Simulation summary

r2SCAN gives Li2YLuS4 (I-4m2) a median optical transition energy of 6.463 eV.
TASK predicts that Al₃B₃N₃SbP₂ (No. 157) (-0.75% biaxial strain in the (0001) plane) has a median optical transition energy of 6.367 eV.
SCAN+rVV10 predicts that HSbTe₂ (No. 12) has a median optical transition energy of 2.656 eV.
PBEsol predicts that BeZn₃TeS₃ (No. 44) (Cm order with 42% unlike pairs) has a median optical transition energy of 5.655 eV, an E − E(R3m ordering) of 9.132 meV/atom and a harmonic average of the effective mass of holes over crystal directions of 0.336 m_0.
TASK predicts that LaSeO (No. 64) (on the lattice of LaSO) has a median optical transition energy of 6.997 eV.
MVS predicts that CsKCa₂Sb₂ (No. 99) has a median optical transition energy of 4.298 eV.
revTPSS gives PtN₂O₂ (No. 166) (+2.4% uniaxial strain along [1-100]) a median optical transition energy of 4.901 eV.
PBEsol gives Ba5BiPO2 (Cm) a median optical transition energy of 2.970 eV.
PBEsol gives CaWSe₄ (No. 88) a median optical transition energy of 2.800 eV, a harmonic average of the effective mass of holes over crystal directions of 0.866 m_0, a VRH shear modulus G of 7.93 GPa, an E_Hill of 22.34 GPa and an elastic stiffness constant C11 of 69.50 GPa.
r²SCAN+rVV10 predicts that Sn3HfS3Se5 (P3m1) (+2% biaxial strain in the (0001) plane) has a median optical transition energy of 4.744 eV, a strain energy of 8.569 meV/atom and an average in-plane stress (σxx + σyy)/2 (tensile > 0) of 2.714 GPa.
r2SCAN predicts that pyrochlore bismuth tin oxide (-1% uniaxial strain along [110]) has a median optical transition energy of 6.595 eV, a strain energy of 0.948 meV/atom and a uniaxial stress (tension positive) of -2.107 GPa.
r2SCAN predicts that InWN3 (Pmc21) (on the lattice of YWN3) has a median optical transition energy of 4.333 eV.